First-principles data

TaB2(10-12) on top of CuRhO2(01-12) | r2SCAN+rVV10 with HSE06 band edges (remark: this method failed a lab check: a barrier's change between two metals on one substrate) | electron barrier 0.79 eV | hole barrier 1.50 eV
Ba0.5Sr0.5TiO3/LaScO3 (substrate: Sr0.5Ca0.5ZrO3(001)) | a dielectric-dependent hybrid with spin–orbit coupling (remark: this method failed a lab check: barrier for electrons) | electron barrier from the first layer into the second 2.591 eV
ZrPtGe(001) on top of KAgO(110) | r2SCAN+rVV10 with HSE06 band edges (remark: this method failed a lab check: a barrier's change between two metals on one substrate) | electron barrier 0.46 eV | hole barrier 2.50 eV
crystalline Mo gate electrode on a-ZrO2, interfacial oxygen 4.5 nm⁻² | r2SCAN meta-GGA (remark: a learned potential made the glass; this method failed its lab check) | effective work function 4.212 eV
Fm-3m Ba2MgWO6(110) on Cmc21 BaMgF4(010) | r2SCAN+rVV10 with HSE06 band edges | valence offset (film less substrate) 3.39 eV | conduction offset (film less substrate) -1.79 eV
GaAsSb (62.5% Sb)/InP (substrate: InP(001)) | HSE06 with spin–orbit coupling | electron barrier from the first layer into the second -0.199 eV | hole barrier from the first layer into the second 0.936 eV | calculated first layer's gap 0.648 eV | calculated second layer's gap 1.384 eV
SrGa4O7(110) grown on RbSmS2(0001) | r2SCAN+rVV10 | work of separation 0.24 J/m² | shortest distance across 2.84 Å | interface dipole 1.17 eV
1T'-MoTe2(001) grown on Mg2Sn(111) | r2SCAN+rVV10 (remark: this method failed a lab check: work of separation) | work of separation 0.57 J/m²
InAlP (18.75% In)/InAlP (75% In) (substrate: GaAs(001)) | HSE06 with spin–orbit coupling | electron barrier from the first layer into the second 0.281 eV | hole barrier from the first layer into the second -0.318 eV | calculated first layer's gap 2.039 eV | calculated second layer's gap 2.002 eV
amorphous LuNbO4 on 4H-SiC | dielectric-dependent PBE0 (remark: a learned potential made the glass) | calculated insulator gap 5.396 eV
WGe2 on ZnO(10-10) | r2SCAN meta-GGA | interface energy 1.62 J/m²
LaPt2(111) on top of Te2SO7(110) | r2SCAN+rVV10 with HSE06 band edges (remark: this method failed a lab check: a barrier's change between two metals on one substrate) | electron barrier 0.78 eV | hole barrier 4.04 eV
PtTe2 on WSe2 | r2SCAN+rVV10 with HSE06 band edges | electron barrier from the lower sheet into the upper -0.423 eV
YF3(010) grown on TiC(100) | r2SCAN+rVV10 (remark: this method missed its lab check) | static permittivity of the film's bulk crystal along the normal 8.93 | electronic permittivity of the film's bulk crystal along the normal 2.59
Tb(10-10) grown on TiS3(001) | r2SCAN+rVV10 | shortest distance across 2.59 Å | interface dipole -1.38 eV
AgCd2GaS4(100)/PrCuS2(001) interface | r2SCAN+rVV10 with HSE06 band edges (remark: 4f levels left out) | valence offset (film less substrate) -0.70 eV | conduction offset (film less substrate) -0.53 eV